Simulation summary

| compound | system | theory | remark | surface excess stress per side of the slab, parallel to the 5.13 Å cell axis (negative if compressive) [N/m] | excess in-plane normal force per unit width per face perpendicular to the 5.13 Å cell edge (positive in tension) [N/m] | per-face excess shear stress magnitude along the 5.13 Å cell vector [N/m] |
|---|---|---|---|---|---|---|
| free-standing (100) slab of tetragonal (P42/nmc) ZrO2 with 8 cation layers | planes indexed in a 3.6 × 3.6 × 5.2 Å lattice, strained by -1.5% along both in-plane axes, bare surfaces | r2SCAN+rVV10 | not checked against measurements; the film left that phase as it relaxed, and what it became depends on the search | -6.12 | 8.96 | 0.04 |